DFT results

Cl atom transfer from adsorbed SiCl₃OCH₃ to the Si-terminated NbSi₂(10-12) surface, leaving SiCl₂OCH₃* by RPBE//rev-vdW-DF2 (remark: not checked against measurements) → reaction energy (each species adsorbed separately) -0.93 eV
the gas-phase reaction Rh(C5Me5)(CO)2 + H2 → RhH(CO)2 + C5Me5H by ωB97M(2)//PBE0-D3(BJ) (remark: not checked against measurements; the saddle lies below the separated products; oxidative addition wasn't searched) → activation enthalpy at 298 K (one step, from separated reactants) 177.1 kJ/mol
initially bare GaN(10-10), after replacing 3.0 N per nm² by 3 Cl each, reaction N(surface) + 3/2 Cl2(g) → 3 Cl(surface) + 1/2 N2(g), 0.99 nm² cell by rev-vdW-DF2//r2SCAN+rVV10 (remark: not checked against measurements; a rebuilt layer, which a real surface needn't reach) → mean reaction energy (from zero up to this coverage) -5.23 eV
the reaction Al(CH3)3* + WCl5* → Al(CH3)3Cl* + WCl4* on W(110) by rev-vdW-DF2 (remark: this method puts whole depositions too far uphill; a bond is so stretched that an adsorbate may be little more than its pieces) → reaction energy (each species adsorbed separately) -0.93 eV
BC adsorbed on Al-terminated theta-CuAl₂(001) by rev-vdW-DF2 (remark: this method missed its lab check) → formation energy (against BH3(g), CH4(g) and H2(g)) 0.98 eV
Ge in Fd-3m, substitutional Ti on the Ge site at the (111) extrinsic stacking fault, q = 0 by r2SCAN (VASP) → Bader charge of Ti (on the site nearest the fault plane) 1.3 e, shortest Ti-Ge distance (on the site nearest the fault plane) 2.522 Å, displacement of Ti off its site (on the site nearest the fault plane) 0.05 Å, Bader charge of Ti (far from the fault) 1.3 e, shortest Ti-Ge distance (far from the fault) 2.522 Å, displacement of Ti off its site (far from the fault) 0.01 Å
clean TiN(100), inhibitor layer of butylamine (bound by BuNH2 → C4H10N* + ½ H2), A = 1.78 nm² per cell by optB88-vdW//r2SCAN+rVV10 (remark: r2SCAN+rVV10 missed its lab check on layers' densities and losses) → reaction energy per added molecule (from 0 to 0.6 per nm²) -0.91 eV, reaction energy per added molecule (from 0.6 to 1.1 per nm²) -0.95 eV, reaction energy per added molecule (from 1.1 to 1.7 per nm²) -1.17 eV, reaction energy per added molecule (from 1.7 to 2.2 per nm²) -1.09 eV, reaction energy per added molecule (from 2.2 to 3.4 per nm²) -1.06 eV, reaction energy per added molecule (from 3.4 to 3.9 per nm²) -1.11 eV
the gas-phase ion-pair formation e⁻ + Cr(PF3) → Cr⁺ + PF3⁻ + e⁻ by CCSD(T)//ωB97X-D3(BJ) (remark: not checked against measurements) → thermochemical threshold energy at 0 K 7.26 eV